Calculated properties

According to DFT (r2SCAN), In diffusion by exchange with a vacancy in Ni2Si in Pnma, No. 62 (Ni-site species + V_Ni pair, cell setting with b < a < c) has an indium Bader net charge in the minimum-energy state of 0.68 e, an In magnetic moment in the lowest-energy configuration of 0 Bohr magnetons, a relaxation volume in the lowest-energy state of 6.3 Å^3, a shortest In–Ni interatomic distance in the most stable configuration of 2.56 Å and a shortest In–Si interatomic distance in the most stable configuration of 2.63 Å.
At the transition-state theory on r2SCAN+rVV10 level, the reaction Ga-O + H2O → Ga-OH + H-O of one molecule with one Ga-O bond in amorphous InGaZnO4 (at one 1.84 Å bond picked as typical, with the attacked Ga bonded to 4 O, and the leaving O to 2 Ga and 1 Zn at angles of 115° and 122° to the bond) (remark: not checked against measurements; a learned potential made the glass; other bonds change too; may be several orders of magnitude too high; the search is unsure in glasses with a metal; the attacked bond doesn't fully break; a higher saddle may lie on the way; no tunnelling or back reaction) shows a log10(r/s⁻¹) for the per-bond rate r at 25 °C and an equilibrium gas pressure of 1 bar of -20.6.
According to HSE06 on r2SCAN geometries, interstitial palladium atom at a 90° Shockley partial dislocation in Si in Fd-3m, No. 227 (Burgers vector 1/6⟨112⟩, line along ⟨110⟩, glide plane (111), core structure: glide set, with the single-period reconstruction, one defect per 15.4 Å of line) (remark: the same calculation in r2SCAN missed its lab check; the clean core has a lower form, which was corrected for) has an E_b to the dislocation (q = 0, E_b > 0 attractive) of 0.85 eV.
At the ωB97M-V//ωB97X-D3(BJ) level, an intermediate of the gas-phase silylation Ti(N(CH3)2)4 + SiH2Cl2 → Ti(N(CH3)2)3(SiHCl2) + HN(CH3)2 (singlet, whose only reacting bonds are the old Ti-N and the new H-N) (remark: not checked against measurements) shows an enthalpy at 298 K with respect to the infinitely separated reactants of 63.0 kJ/mol.
At the r2SCAN+rVV10 level, a surface O atom (bonded to 3 Zn, and to In of the adsorbate; 1.7 Å below the adsorbate-free surface's top heavy atom) beside reacted InMe3 (split into C2H6In (on F and O) and CH3 (on Zn)) on fluorinated ZnO(10-10) surface of wurtzite, 11.9 F per nm² (surface coverage 0.75 nm⁻²) (remark: the surface is metastable, as it has a lower form; other products may be lower) shows a shortest O-Zn bond distance of 1.93 Å, a largest bond length d(O–Zn) of 2.08 Å and a substrate–adsorbate bond distance d(O–In) of 2.22 Å.
According to optB86b-vdW on r2SCAN geometries, interstitial Ir diffusion in RuSi in Pm-3m, No. 221 (remark: not checked against measurements) has a migration energy for three-dimensional diffusion of 0.56 eV, a formation energy of the highest transition state for Ir migration, referenced to bulk Ir of 7.67 eV, an energy cost of the true interstitial over the most stable form, where it replaces a host atom on its site of 0.00 eV and an activation energy for migration as a true interstitial, with no stop on a host atom's site of 0.60 eV.
According to transition-state theory with Eckart tunneling on ωB97M-V//ωB97X-D3(BJ), the gas-phase reaction Hf(CH3CH(CH3)O)4 + SiH3NHSiH3 → Hf(CH3CH(CH3)O)3(N(SiH3)2) + CH3CH(CH3)OH (second reactant: a molecular model of an imide bridge; surface modeled: silicon nitride) (remark: not checked against measurements; overstated, as the saddle lies below the reactants) has a base-10 logarithm of the high-pressure-limit probability of reaction per collision at 100 °C of -8.4, a base-10 logarithm of the high-pressure-limit probability of reaction per collision at 200 °C of -8.4, a base-10 logarithm of the high-pressure-limit probability of reaction per collision at 300 °C of -8.3 and a base-10 logarithm of the high-pressure-limit probability of reaction per collision at 400 °C of -8.2.
At the RPBE//rev-vdW-DF2 level, the reaction Ir(C2H4)2(Cp)* → Ir(C2H4)(Cp)* + C2H4* on Si-terminated IrSi(011) (axes b < a < c) (remark: the saddle has no imaginary mode on a rigid slab) shows an E_TS − E(gas-phase reactant) of 0.71 eV.
According to ωB97X-D3(BJ), the reactant complex of the gas-phase ligand exchange Rh(acac)(cod) + AlCl3 → Rh(cod)Cl + Al(acac)Cl2 (singlet; acac: acetylacetonate, cod: 1,5-cyclooctadiene) has an entropy with respect to the infinitely separated reactants (298 K, 1 bar) of -175.7 J/(mol K) and a q_Hirshfeld (first reactant fragment) of 0.34 e.
At the G0W0@r2SCAN + r2SCAN+rVV10 relaxation energies level, the P_{i} defect in cristobalite-like GeSe2 in I-42d, No. 122 (remark: a lower state may be missing; the guest may have taken a host atom's site; not converged with the cell's size; not checked against measurements) shows a charge-state transition level (1-/1+) referenced to the VBM of 1.18 eV.
According to rev-vdW-DF2, CH2 adsorbed on Ir(111) precovered with 2.9 PF3 per nm² (1.03 nm² cell) (remark: this method missed its lab check on clean surfaces; an adsorbed state may be short-lived) has a ΔE_f [CH4(g)/H2(g) reference] of 0.63 eV and a change in E_ads with respect to the pristine surface (positive = less strongly bound) of -0.02 eV.
At the r2SCAN with semicore states level, a Ga atom (bonded to 5 O at 1.86 to 2.05 Å) in amorphous In-Ga oxide (In:Ga = 1:2) (defect-free, quenched sample 5) (remark: such values missed their lab check; a learned potential made the glass) shows a ⁷¹Ga quadrupole coupling C_Q (eQV_zz/h) of -21.6 MHz.
At the rev-vdW-DF2 level, an ordered monolayer of the phosphonic acid C8H19O3P (R-PO(OH)2 → RPO3H* + ½ H2, R = octyl) on clean titanium (0001) surface (remark: not checked against measurements; r2SCAN+rVV10's magnetism here may be an artefact; a small difference, which magnifies errors; at one density or more, without spin, though the layer may be magnetic; at one density or more, a packing with broken molecules is lower, so the layer may not last) shows a reaction energy per additional molecule as coverage goes from 3.85 to 4.49 nm⁻² (negative if favourable) of -4.8 eV.
At the one-shot HSE06 on r2SCAN+rVV10 orbitals and geometries level, a free-standing (100)-cut membrane of rutile-structured SnO2 (P42/mnm) comprising 6 cationic layers ((2×1) cell, 3 HF(ads)/30 Å² on each side) (remark: not checked against measurements) shows a surface energy σ (mean of both faces, relative to the crystal and free HF at 0 K) of -0.69 J m⁻², a ΔE vs. bulk rutile (P42/mnm) + free HF at 0 K of -216.7 meV per cation and an integral adsorption energy per HF, starting from the uncovered film (negative for exothermic uptake) of -1.283 eV.
At the PBE0-D3(BJ)/SMD//B3LYP-D4 with no outer waters level, the aqueous conversion of [Zr(C6H5O7)(OH)2(H2O)2]⁻ (capped octahedral, singlet, ligand bound by 1 alcohol O and 2 carboxyl O, protonated at carboxyl O) to [Zr(C6H6O7)(OH)3]⁻ (octahedral, singlet, ligand bound by 1 alcohol OH and 2 carboxyl O, protonated at carboxyl O and coordinated alcohol O) (balanced by liquid water; ligand, in any protonation state: citrate) (remark: not checked against measurements) shows a change in standard Gibbs free energy at 25 °C of -6.6 kJ/mol.
According to HSE06 + transition-state theory with a kT/h prefactor, near-interfacial V_O in model 2 of an amorphous HfO2/SiO2 bilayer, both layers amorphous (2.6 Å into the amorphous HfO2 from interface 1, total charge 0, reaction: the O vacancy + H2 → 2 H on its cations) (remark: one path at one site in one model; not checked against measurements) has a log10(k_f/s⁻¹) with zero-point energy correction at 125 °C of 5.8 and a log10(k_f/s⁻¹) with zero-point energy correction at 400 °C of 9.0.
According to rev-vdW-DF2, the reaction SiH3CH3* → CH3* + SiH3* on Co/Si-terminated CoSi(100) precovered with 6.8 CH3 per nm² (supercell area of 1.17 nm²) (remark: this method missed its lab check on clean surfaces' barriers; the layer rearranges into a higher form than its reference, and a lower one may exist) has an energy barrier for the surface reaction from the adsorbed initial state of 1.38 eV, an activation energy of the reverse reaction from the separately adsorbed products of 0.88 eV and an E_TS − E(gas-phase reactant) of 0.94 eV.
According to r2SCAN+rVV10, the band of the skeletal bend at N bonded to two C and Hf (mixed with the skeletal bend at Hf bonded to three N and two O; bend of OH bonded to Hf and Si; the 3rd highest in wavenumber of 3 such; one mode per cell) at the reacting site after the step O-H* + Hf(NEt2)4 → O-Hf(NEt2)3* + HNEt2 on hydroxylated (101) face of α-cristobalite SiO2 with 4.9 OH nm⁻² present as single silanols (1.6 nm² surface cell) (remark: the product may have lower forms) has a contribution of the assigned motion to the band of 37 %.
According to r2SCAN on HSE06 geometries, a Si_{Hf}-N_{O} pair in ferroelectric orthorhombic HfO2 (charge 0, spin 1/2, on the O site with 3 Hf at a mean 2.10 Å, about C1 symmetry, nucleus: O with 3 Hf at 2.01 to 2.16 Å, 2.88 Å from the atom with the most spin) (remark: this charge is never the stable one; the electron may be partly the host's own; in a test radical the isotropic part was over 25% off the all-electron value) has an isotropic ¹⁷O hyperfine constant A_iso of -6.68 MHz and a ¹⁷O anisotropic hfi parameter (A∥ − a)/2 of -3.04 MHz.
According to HISS, an N vacancy near the interface of SiO2 on Si3N4 (model 2) (at a depth of 2.2 Å in amorphous Si3N4 from interface 2, 3-fold coordinated by Si) (remark: one site in one model; a metastable level in HSE06; the glass itself may hold the carrier; the same calculation in HSE06 missed its lab check) has a Fermi level above the amorphous Si3N4 VBM at which charge states -1 and -2 have equal formation energy of 5.11 eV.
According to RPBE on r2SCAN geometries, Ti-for-Ru substitution in amorphous Ru50Zr50 (mean value over the sites sampled) (remark: the same calculation in r2SCAN missed its lab check; a learned potential made the glass; some hops differ from the host atom's; sites were chosen for an easy hop of the host's atom) has a Q − Q_self for the vacancy hop, with Ru as the self-diffusing atom (barrier difference less binding) of 0.78 eV.
According to HISS, F_O in amorphous In-Ga-Zn-O (In:Ga:Zn = 1:1:2) (on a threefold-coordinated O site with Zn (1.92, 1.95 Å) and In (2.11 Å) neighbors in the pristine host) (remark: a learned potential made the glass; not checked against measurements; one site in one model) has a Fermi level, counted upwards from the conduction band minimum, at which the ion takes two electrons and parts into a neutral O vacancy and a distant ion (charge +1) of -0.17 eV.
According to r2SCAN+rVV10, GaN(0001) with F at three quarters of a monolayer relative to top Ga, after HF adsorption of 1.0 per nm² (1.05 nm² supercell) (remark: from a provisional projection; the polar slab has an unscreened field) has an initial average ICOHP of the back bonds to fluorine and nitrogen left intact by the modification, for surface gallium that binds 1 of the introduced fluorine atoms of -5.44 eV and a bond-averaged ICOHP after surface treatment for the surviving backbonds to F and N of a surface Ga atom with 1 newly attached F of -5.12 eV.
According to ωB97X-D3(BJ), the gas-phase reaction Ru(C2H5)Cp(CO)2 + Si(CH3)(OSiH3)3 → Ru(C2H5)(CH3)(CO)2 + Si(OSiH3)3(cyclo[CHCHCHCHCH]) (second reactant: a molecular model of a methyl; surface modeled: a low-k organosilicate) has a d(Ru-C) for the reacting bond of reactant 1 of 2.25 Å, a Mayer bond order of the reacting Ru-C bond in the first reactant of 1.82, a q_Hirshfeld(Ru) in the first reactant of 0.33 e, a length of the reacting Si–C bond in the second reactant of 1.84 Å, a second-reactant Mayer bond order for the Si–C bond that undergoes reaction of 1.22 and a Si Hirshfeld charge (reaction site, second reactant) of 0.57 e.